With PET-MAD-S 1.6 (machine-learned potential), we obtain for Ba2 Nb1 O6 Sc1 (#123) a volume of 14 Å^3/atom.
Calculations on ordered In0.25Ga0.375Al0.375N (#6) (-3% equibiaxial strain in (001), other strain components zero) with DFT-r2SCAN yield a computed lowest direct bandgap of 1.449 eV.
With PET-OMat-S (machine-learned potential), we obtain for Mn1 S3 Y1 (#221) a volume of 19 Å^3/atom.
Calculations on CuIn4 (I4/mmm) with PET-OMAD-S (machine-learned potential) yield a formation energy from the elements of 0.1 eV/atom.
Calculations on In2AlAs3 (I-4m2) with DFT-r2SCAN yield a wavenumber of the lowest-lying optical phonon at the Brillouin zone centre (negative if imaginary) of 55.15 cm-1.
With DFT-r2SCAN, we obtain for ordered Si0.5Ge2.5Sb4 (#6) a volume of 34 Å^3/atom.
Calculations on F12 K4 Mn1 Ni3 (#166) with PBE+U yield a net spin moment of 0.1 μB per atom.
With MACE-MPA-0 (machine-learned potential), we obtain for Co4 Ni1 Si10 (#166) a formation energy from the elements of -0.5 eV/atom.
With PET-MAD-S 1.6 (machine-learned potential), we obtain for Ba1 Cd4 La1 (#216) a wavenumber of the lowest-lying optical phonon at the Brillouin zone centre (negative if imaginary) of 72.11 cm-1.
Calculations on In2PAs (P-4m2) with GW (G0W0@PBE) yield a computed band gap of 0.6 eV.
Calculations on Al3 V2 Zn9 (#164) with DFT-PBE yield a net spin moment of 0.0 μB per atom.
Calculations on B2 Co1 Fe1 (#31) (uniaxial strain ∥ [010]: +1.5%) with DFT-PBEsol yield a net spin moment of 0.3 μB per atom.